First-principles data

V3SnO8 (space group Immm) by AM05 -> enthalpy of formation -2.23 eV per atom